With optB88-vdW on rev-vdW-DF2 geometries, we obtain for an ordered monolayer of the phosphonic acid C18H39O3P (R-PO(OH)2 → RPO3H* + ½ H2, R = octadecyl) on clean Ir(111) single-crystal surface (remark: not checked against measurements; a thicker slab probably binds a little more strongly; a small difference, which magnifies errors; at one density or more, a proton has passed between the heads, so the equation gives their average form) a differential reaction energy per molecule from 3.93 to 4.49 molecules/nm² (negative = favorable) of -2.4 eV and a differential reaction energy per molecule from 4.49 to 5.24 molecules/nm² (negative = favorable) of -2.9 eV.

With r2SCAN+rVV10 on rev-vdW-DF2 geometries, we obtain for an ordered monolayer of the phosphonic acid C10H6F17O3P (R-PO(OH)2 → RPO3H* + H*, R = 1H,1H,2H,2H-perfluorodecyl, H* on a surface anion) on clean rutile SnO2(110) (remark: not checked against measurements; sensitive to the slab's thickness; a small difference, which magnifies errors; at one density or more, a proton has passed between the heads, so the equation gives their average form; at one density or more, protons moved, so the layer isn't quite the equation's product) a differential reaction energy per molecule from 2.33 to 3.11 molecules/nm² (negative = favorable) of -2.1 eV.

Calculations on an ordered monolayer of the phosphonic acid C10H6F17O3P (R-PO(OH)2 → RPO3H* + H*, R = 1H,1H,2H,2H-perfluorodecyl, H* on a surface anion) on bare wurtzite ZnO(10-10) with BEEF-vdW on rev-vdW-DF2 geometries (remark: not checked against measurements; a small difference, which magnifies errors) yield a differential reaction energy per molecule from 1.99 to 2.39 molecules/nm² (negative = favorable) of -4.3 eV and a differential reaction energy per molecule from 2.39 to 2.98 molecules/nm² (negative = favorable) of -4.1 eV.

With r2SCAN+rVV10 on rev-vdW-DF2 geometries, we obtain for an ordered monolayer of the carboxylic acid C11H5F17O2 (R-COOH → RCOO* + H*, R = 1H,1H,2H,2H-perfluorodecyl, H* on a surface anion) on clean rutile GeO2(110) (remark: not checked against measurements; sensitive to the slab's thickness; a small difference, which magnifies errors) a differential reaction energy per molecule from 2.24 to 2.80 molecules/nm² (negative = favorable) of -3.4 eV and a differential reaction energy per molecule from 2.80 to 3.74 molecules/nm² (negative = favorable) of -1.3 eV.

With optB88-vdW on rev-vdW-DF2 geometries, we obtain for an ordered monolayer of the thiol C11H24OS (R-SH → RS* + H*, R = 11-hydroxyundecyl, H* on a surface anion) on bare m-ZrO2(-111) surface (remark: not checked against measurements; a small difference, which magnifies errors; at one density or more, protons moved, so the layer isn't quite the equation's product) a differential reaction energy per molecule from 2.25 to 4.51 molecules/nm² (negative = favorable) of -2.3 eV.

With BEEF-vdW on rev-vdW-DF2 geometries, we obtain for an ordered monolayer of the phosphonic acid C2H7O3P (R-PO(OH)2 → RPO3H* + ½ H2, R = ethyl) on clean Cu(100) single-crystal surface (remark: not checked against measurements; a small difference, which magnifies errors; at one density or more, a proton has passed between the heads, so the equation gives their average form) a differential reaction energy per molecule from 4.51 to 5.26 molecules/nm² (negative = favorable) of -0.8 eV.

With BEEF-vdW on rev-vdW-DF2 geometries, we obtain for an ordered monolayer of the thiol C2H6S (R-SH → RS* + ½ H2, R = ethyl) on bare Al(111) (remark: not checked against measurements; a thicker slab binds a little more weakly; a small difference, which magnifies errors) a differential reaction energy per molecule from 3.63 to 4.15 molecules/nm² (negative = favorable) of -0.8 eV and a differential reaction energy per molecule from 4.15 to 4.84 molecules/nm² (negative = favorable) of -1.0 eV.

With r2SCAN+rVV10 on rev-vdW-DF2 geometries, we obtain for an ordered monolayer of the phosphonic acid C12H11O3P (R-PO(OH)2 → RPO3H* + ½ H2, R = biphenyl-4-yl) on clean Ag(111) single-crystal surface (remark: not checked against measurements; a small difference, which magnifies errors) a differential reaction energy per molecule from 3.47 to 3.97 molecules/nm² (negative = favorable) of -3.1 eV and a differential reaction energy per molecule from 3.97 to 4.63 molecules/nm² (negative = favorable) of -2.2 eV.